Within r2SCAN+rVV10, RbCuBr2 (space group P42/m) is found to have a mass density of 3.39 g/cm3, a decomposition energy ΔE_d (compound minus competing phases) of 43 meV/atom and a cohesive energy (E_coh) of 3.11 eV atom⁻¹.

Within DFT (PBEsol), PdTa2Se6 (space group C2/m) is found to have a mass density of 7.93 g/cm3 and a DOS at E_F of 0.20 per eV per atom.

Within DFT (PBE), monoclinic Ag3SeI (space group Cc) is found to have a mass density of 6.84 g/cm3, a decomposition energy ΔE_d (compound minus competing phases) of 64 meV/atom and a cohesive energy (E_coh) of 2.40 eV atom⁻¹.

tetragonal MgPtHg8 intermetallic (space group P4/mmm) (spin-paired calculation) was studied in r2SCAN meta-GGA, where its mass density equals 13.36 g/cm3, its cohesive energy (E_coh) equals 1.08 eV atom⁻¹ and its DOS at E_F equals 0.332 per eV per atom.

Within r2SCAN meta-GGA, trigonal strontium zinc tantalum oxide (Sr3ZnTa2O9) (space group P-3m1) is found to have a mass density of 7.13 g/cm3, a decomposition energy ΔE_d (compound minus competing phases) of -11 meV/atom and a cohesive energy (E_coh) of 6.32 eV atom⁻¹.

monoclinic Sr3O2(O2) (space group C2/m) was studied in r2SCAN meta-GGA, where its mass density equals 4.83 g/cm3 and its decomposition energy ΔE_d (compound minus competing phases) equals 36 meV/atom.

Within r2SCAN meta-GGA, monoclinic CsSbO3 (space group P21/m) is found to have a mass density of 4.93 g/cm3, a decomposition energy ΔE_d (compound minus competing phases) of 47 meV/atom and a cohesive energy (E_coh) of 4.01 eV atom⁻¹.

Within r2SCAN+rVV10, BaPt (space group P63/mmc) is found to have a mass density of 9.24 g/cm3, a decomposition energy ΔE_d (compound minus competing phases) of -31 meV/atom, a cohesive energy (E_coh) of 5.03 eV atom⁻¹ and a DOS at E_F of 0.24 per eV per atom.

ThCoH4 (space group P21/m) was studied in r2SCAN meta-GGA, where its mass density equals 8.75 g/cm3, its decomposition energy ΔE_d (compound minus competing phases) equals 20 meV/atom, its cohesive energy (E_coh) equals 3.77 eV atom⁻¹ and its DOS at E_F equals 0.06 per eV per atom.

orthorhombic vanadium carbide (V2C) (space group Pbcn) was studied in r2SCAN meta-GGA, where its mass density equals 5.84 g/cm3, its decomposition energy ΔE_d (compound minus competing phases) equals 9 meV/atom, its cohesive energy (E_coh) equals 6.22 eV atom⁻¹ and its DOS at E_F equals 0.46 per eV per atom. Experiment gives V2C (hexagonal close-packed, P63/mmc) a density of 5.665 g/cm³.

Within r2SCAN meta-GGA, tetragonal strontium magnesium aluminum nitride (SrMg2Al2N4) (space group P4/m) is found to have a mass density of 3.69 g/cm3, a decomposition energy ΔE_d (compound minus competing phases) of -40 meV/atom and a cohesive energy (E_coh) of 4.78 eV atom⁻¹.

CdRh2O4 (space group Fd-3m) was studied in r2SCAN meta-GGA, where its mass density equals 7.46 g/cm3, its decomposition energy ΔE_d (compound minus competing phases) equals -52 meV/atom and its cohesive energy (E_coh) equals 4.38 eV atom⁻¹.

Within r2SCAN+rVV10, tetragonal cesium aluminum chloride (CsAlCl4) (space group I41/a) is found to have a mass density of 2.57 g/cm3, a decomposition energy ΔE_d (compound minus competing phases) of 28 meV/atom and a cohesive energy (E_coh) of 3.74 eV atom⁻¹.

Tl2GeI4 (space group P21212) was studied in r2SCAN meta-GGA, where its mass density equals 5.56 g/cm3, its decomposition energy ΔE_d (compound minus competing phases) equals 16 meV/atom and its cohesive energy (E_coh) equals 2.42 eV atom⁻¹.

Within r2SCAN+rVV10, CdZnSi2As4 (space group P2221) is found to have a mass density of 4.93 g/cm3 and a cohesive energy (E_coh) of 3.32 eV atom⁻¹.

monoclinic Cd(SeCN)2 (space group P21/c) was studied in r2SCAN meta-GGA, where its mass density equals 3.64 g/cm3, its decomposition energy ΔE_d (compound minus competing phases) equals 398 meV/atom and its cohesive energy (E_coh) equals 4.24 eV atom⁻¹.

Within r2SCAN meta-GGA, orthorhombic Zr3Sn intermetallic (space group Cmcm) is found to have a mass density of 7.29 g/cm3, a decomposition energy ΔE_d (compound minus competing phases) of 25 meV/atom, a cohesive energy (E_coh) of 5.48 eV atom⁻¹ and a DOS at E_F of 0.69 per eV per atom.

Within r2SCAN meta-GGA, orthorhombic Na2Au intermetallic (space group Cmcm) is found to have a mass density of 4.64 g/cm3, a decomposition energy ΔE_d (compound minus competing phases) of 183 meV/atom, a cohesive energy (E_coh) of 1.96 eV atom⁻¹ and a DOS at E_F of 0.26 per eV per atom.

Within r2SCAN+D4, zircon-type ScAsO4 is found to have a mass density of 4.45 g/cm3 and a decomposition energy ΔE_d (compound minus competing phases) of -114 meV/atom.

ScGaAl2 (space group P4/mmm) was studied in r2SCAN meta-GGA, where its mass density equals 4.16 g/cm3, its decomposition energy ΔE_d (compound minus competing phases) equals 1 meV/atom, its cohesive energy (E_coh) equals 4.01 eV atom⁻¹ and its DOS at E_F equals 0.30 per eV per atom.

cubic cesium silver iridium fluoride (Cs2AgIrF6) (space group Fm-3m) was studied in r2SCAN+rVV10, where its mass density equals 6.57 g/cm3, its decomposition energy ΔE_d (compound minus competing phases) equals 36 meV/atom and its cohesive energy (E_coh) equals 3.96 eV atom⁻¹.

orthorhombic vanadium molybdenum oxide (V2MoO8) (space group Pmmn) was studied in r2SCAN meta-GGA, where its mass density equals 3.70 g/cm3, its decomposition energy ΔE_d (compound minus competing phases) equals 21 meV/atom and its cohesive energy (E_coh) equals 5.73 eV atom⁻¹.

Within r2SCAN meta-GGA, tetragonal ZrHg intermetallic (space group P4/mmm) is found to have a mass density of 11.35 g/cm3.

cubic potassium calcium beryllium fluoride (K2CaBeF6) (space group Fm-3m) was studied in r2SCAN meta-GGA, where its mass density equals 3.12 g/cm3, its decomposition energy ΔE_d (compound minus competing phases) equals 153 meV/atom and its cohesive energy (E_coh) equals 4.73 eV atom⁻¹.

Within r2SCAN meta-GGA, trigonal Ni3Si5P (space group P3m1) is found to have a mass density of 4.84 g/cm3, a decomposition energy ΔE_d (compound minus competing phases) of 96 meV/atom, a cohesive energy (E_coh) of 4.80 eV atom⁻¹ and a DOS at E_F of 0.31 per eV per atom.

monoclinic barium lanthanum silver sulfide (Ba2LaAg5S6) (space group C2/m) was studied in r2SCAN meta-GGA, where its mass density equals 5.66 g/cm3, its decomposition energy ΔE_d (compound minus competing phases) equals -18 meV/atom and its cohesive energy (E_coh) equals 4.13 eV atom⁻¹.

Within r2SCAN meta-GGA, orthorhombic PtSiS (space group Pbca) is found to have a mass density of 8.50 g/cm3 and a cohesive energy (E_coh) of 5.26 eV atom⁻¹.

cubic Na6BiTeF (space group F-43m) was studied in r2SCAN meta-GGA, where its mass density equals 3.70 g/cm3 and its cohesive energy (E_coh) equals 2.49 eV atom⁻¹.

Within r2SCAN+rVV10, orthorhombic Sb2Se3 is found to have a mass density of 5.74 g/cm3, a decomposition energy ΔE_d (compound minus competing phases) of -51 meV/atom and a cohesive energy (E_coh) of 3.03 eV atom⁻¹. When it is measured, the density is 5.81 g/cm³ (orthorhombic) and the cohesive energy is 2.82 eV per atom (heats of formation).

Within r2SCAN meta-GGA, rhombohedral rubidium calcium fluoride (Rb4CaF6) (space group R-3c) is found to have a mass density of 3.69 g/cm3 and a cohesive energy (E_coh) of 4.18 eV atom⁻¹.

rhombohedral lithium lanthanum iodide (Li2LaI3) (space group R-3m) was studied in r2SCAN meta-GGA, where its mass density equals 5.10 g/cm3, its decomposition energy ΔE_d (compound minus competing phases) equals 47 meV/atom, its cohesive energy (E_coh) equals 3.11 eV atom⁻¹ and its DOS at E_F equals 0.22 per eV per atom.

Within r2SCAN meta-GGA, LiTbRh2P2 (space group P-3m1) is found to have a mass density of 7.93 g/cm3 and a DOS at E_F of 0.34 per eV per atom.